Calculated properties

DFT-r2SCAN gives CoScGe (Pnma, orthorhombic) a V_zz(Sc) of -2.10 ×10²¹ V/m², an EFG asymmetry parameter η at the Sc site of 0.51, a Sc quadrupolar coupling constant C_Q (absolute value) of 11.2 MHz, a highest ν_NQR(Sc) of 2.33 MHz, a V_zz(Co) of -5.37 ×10²¹ V/m² and an EFG asymmetry parameter η at the Co site of 0.69.

DFT-r2SCAN gives V3Rh2 (I4/mmm) a V_zz(Rh) of -0.97 ×10²¹ V/m² and an EFG asymmetry parameter η at the Rh site of 0.00.

DFT-r2SCAN gives La2Ru3Al (P63/mmc) a V_zz(La) of 4.08 ×10²¹ V/m², an EFG asymmetry parameter η at the La site of 0.00, a La quadrupolar coupling constant C_Q (absolute value) of 20.3 MHz, a highest ν_NQR(La) of 4.35 MHz, a V_zz(Ru) of -6.65 ×10²¹ V/m² and an EFG asymmetry parameter η at the Ru site of 0.62.

r2SCAN+rVV10 gives C10H10N4S (P-1, triclinic) a V_zz(S) of 22.5 ×10²¹ V/m², an EFG asymmetry parameter η at the S site of 0.44, a S quadrupolar coupling constant C_Q (absolute value) of 37.8 MHz and a highest ν_NQR(S) of 19.5 MHz.

DFT-r2SCAN gives Ag6TeS2 (C2/c, monoclinic) a V_zz(Te) of -16.6 ×10²¹ V/m², an EFG asymmetry parameter η at the Te site of 0.81, a V_zz(S) of 4.09 ×10²¹ V/m², an EFG asymmetry parameter η at the S site of 0.99, a S quadrupolar coupling constant C_Q (absolute value) of 6.86 MHz and a highest ν_NQR(S) of 3.95 MHz.

r2SCAN+rVV10 gives TaRbH2Cl8 (P-1, triclinic) a V_zz(Rb) of -2.95 ×10²¹ V/m², an EFG asymmetry parameter η at the Rb site of 0.45, a Rb quadrupolar coupling constant C_Q (absolute value) of 9.53 MHz, a highest ν_NQR(Rb) of 4.93 MHz, a V_zz(Ta) of -3.20 ×10²¹ V/m² and an EFG asymmetry parameter η at the Ta site of 0.94.

r2SCAN+rVV10 gives Au2K2P2Se6 (C2/m, monoclinic) a V_zz(K) of 0.187 ×10²¹ V/m², an EFG asymmetry parameter η at the K site of 0.76, a K quadrupolar coupling constant C_Q (absolute value) of 0.273 MHz, a highest ν_NQR(K) of 0.149 MHz, a V_zz(P) of -1.44 ×10²¹ V/m² and an EFG asymmetry parameter η at the P site of 0.00.

r2SCAN+U+rVV10 predicts that CrCdK2Cl6 (P21/c, monoclinic) has a V_zz(K) of 0.50 ×10²¹ V/m², an EFG asymmetry parameter η at the K site of 0.75, a K quadrupolar coupling constant C_Q (absolute value) of 0.733 MHz, a highest ν_NQR(K) of 0.399 MHz, a V_zz(Cd) of -11.3 ×10²¹ V/m² and an EFG asymmetry parameter η at the Cd site of 0.36.

r2SCAN+rVV10 gives K2Sb2Te3Se (P1, triclinic) a V_zz(Se) of 30.2 ×10²¹ V/m² and an EFG asymmetry parameter η at the Se site of 0.70.

DFT-r2SCAN predicts that MgUB2O7 (Pbcm) has a V_zz(Mg) of 1.81 ×10²¹ V/m², an EFG asymmetry parameter η at the Mg site of 0.32, a Mg quadrupolar coupling constant C_Q (absolute value) of 8.70 MHz, a highest ν_NQR(Mg) of 2.56 MHz, a V_zz(U) of -87.2 ×10²¹ V/m² and an EFG asymmetry parameter η at the U site of 0.94.

DFT-r2SCAN gives AlZn5Y2 (Cmcm, orthorhombic) a V_zz(Al) of 0.37 ×10²¹ V/m², an EFG asymmetry parameter η at the Al site of 0.43, an Al quadrupolar coupling constant C_Q (absolute value) of 1.31 MHz and a highest ν_NQR(Al) of 0.380 MHz.

DFT-r2SCAN gives Y2Rh3Ir (R-3m) a V_zz(Y) of 0.56 ×10²¹ V/m², an EFG asymmetry parameter η at the Y site of 0.00, a V_zz(Rh) of -6.93 ×10²¹ V/m² and an EFG asymmetry parameter η at the Rh site of 0.09.